First-principles data

We ran PBE on the (11-20) surface of In2GaAlSb4 in R3m (9.1 Å film) and found that its surface energy γ is 0.38 J/m².
When the (11-20) ordered Ga0.4Al0.6As surface in R3m, No. 160 (thickness t = 8.1 Å) is calculated with PBE, the surface energy γ is 0.64 J/m².
When the (11-20) Be2NbSi2Y surface in P-3m1, No. 164 (thickness t = 5.6 Å) is calculated with PET-OMat-S (machine-learned potential), the surface energy γ is 1.67 J/m².
When the (11-20) surface of WMo2C3 in P-6m2 (8.6 Å film) is calculated with r2SCAN, the surface energy γ is 3.72 J/m².
We ran r2SCAN on the (0 1 0) Rh2Sn surface in Pnma, No. 62 (thickness t = 8.4 Å) (remark: doubtful: it includes the strain energy of another functional's geometry) and found that its surface energy γ is 1.66 J/m².
We ran WC on the (1 1 0) Heusler MnNi2Sb surface (thickness t = 4.2 Å) (remark: doubtful: it includes the strain energy of another functional's geometry) and found that its surface energy γ is 1.20 J/m².
We ran SevenNet-l3i5 (machine-learned potential) on the (1 1 0) tungsten phosphide surface in I4_1md, No. 109 (thickness t = 3.4 Å) and found that its surface energy γ is 1.84 J/m².
We ran PBE on the (11-20) BiSeTeTl surface in R3m, No. 160 (thickness t = 6.5 Å) and found that its surface energy γ is 0.39 J/m².
When the (11-20) surface of InGaAs2 in R3m (4.2 Å film) is calculated with PBE, the surface energy γ is 0.36 J/m².
When the (1 0 1) defect stannite zinc thiogallate surface (thickness t = 9.3 Å) is calculated with PBE+U (remark: doubtful: it includes the strain energy of another functional's geometry), the surface energy γ is 0.51 J/m².
We ran PBEsol on the (110) surface of TiRu2Al in P4/mmm (6.4 Å film) and found that its surface energy γ is 2.70 J/m².
We ran SevenNet-0 (machine-learned potential) on the (010) surface of Co2Si in Pnma (5.6 Å film) and found that its surface energy γ is 2.03 J/m².
When the (0 1 0) ordered PtSe0.5Te1.5 surface in Cm, No. 8 (thickness t = 6.0 Å) is calculated with PBEsol, the surface energy γ is 0.83 J/m².
When the (110) surface of rock-salt MgSe in Fm-3m (5.8 Å film) is calculated with MACE-MPA-0+D3(BJ) (machine-learned potential), the surface energy γ is 1.00 J/m².
When the (0 1 0) cobalt tetraboride surface in Pnnm, No. 58 (thickness t = 8.0 Å) is calculated with PBE (remark: doubtful: it includes the strain energy of another functional's geometry), the surface energy γ is 3.28 J/m².
We ran PET-OMat-S (machine-learned potential) on the (0 1 0) ordered NiGe0.5Si0.5 surface in Pmc2_1, No. 26 (thickness t = 5.6 Å) and found that its surface energy γ is 1.79 J/m².
We ran PBEsol on the (101) surface of SrFe2As2 in I4/mmm (11.1 Å film) and found that its surface energy γ is 1.25 J/m².
When the (0 1 0) ordered Ni2Ge0.5Si0.5 surface in Pmn2_1, No. 31 (thickness t = 5.0 Å) is calculated with PBEsol, the surface energy γ is 2.09 J/m².
We ran PBEsol on the (010) surface of InAlO3 in Cc (6.1 Å film) and found that its surface energy γ is 1.28 J/m².
We ran r2SCAN+D3(BJ) on the (100) surface of Cu3Se2 in P-421m (9.4 Å film) (remark: doubtful: it includes the strain energy of another functional's geometry) and found that its surface energy γ is 1.38 J/m².
We ran PET-OMat-S (machine-learned potential) on the (11-20) thallium bismuth telluride surface in R-3m, No. 166 (thickness t = 9.0 Å) and found that its surface energy γ is 0.20 J/m².
We ran PBEsol on the (11-20) O2PbSn surface in R3m, No. 160 (thickness t = 3.8 Å) (remark: doubtful: it includes the strain energy of another functional's geometry) and found that its surface energy γ is 0.01 J/m².
We ran WC on the (1 0 0) CoFeNi surface in I4mm, No. 107 (thickness t = 3.7 Å) (remark: doubtful: it includes the strain energy of another functional's geometry) and found that its surface energy γ is 3.12 J/m².
We ran r2SCAN on the (11-20) BiNa6Sb surface in P-6m2, No. 187 (thickness t = 13.6 Å) (remark: doubtful: it includes the strain energy of another functional's geometry) and found that its surface energy γ is 0.41 J/m².
We ran PET-OMat-S (machine-learned potential) on the (0 0 1) C49 zirconium disilicide surface (thickness t = 9.2 Å) and found that its surface energy γ is 1.53 J/m².
When the (1 1 0) RuTa2W surface in P4/mmm, No. 123 (thickness t = 6.7 Å) is calculated with PBEsol, the surface energy γ is 3.13 J/m².
In the lab, Co (phase not stated) shows a mean surface energy of 2.282 J/m² (high temperature, printed temperature unit doubtful). We ran MEAM (force field) on the (0001) surface of dhcp Co in P63/mmc (4.0 Å film) and found that its surface energy γ is 2.07 J/m².
As measured, Ag (Fm-3m) has a mean surface energy of 1.14 J/m² (crystal-vapor). When the (0001) surface of hcp Ag in P63/mmc (11.8 Å film) is calculated with LDA, the surface energy γ is 1.14 J/m².
We ran PBE on the (0 1 0) gallium(III) telluride surface in Cc, No. 9 (thickness t = 12.9 Å) and found that its surface energy γ is 0.25 J/m².
When the (11-20) ordered Cd0.5Zn0.5S0.75Te0.25 surface in P3m1, No. 156 (thickness t = 8.1 Å) is calculated with PBEsol, the surface energy γ is 0.18 J/m².
When the (11-20) surface of AlNbN2 in R-3m (7.2 Å film) is calculated with r2SCAN, the surface energy γ is 2.95 J/m².
We ran PBEsol on the (0 1 0) ordered Sn0.5Ge0.5S0.5Te0.5 surface in Cm, No. 8 (thickness t = 6.3 Å) (remark: doubtful: it includes the strain energy of another functional's geometry) and found that its surface energy γ is 0.40 J/m².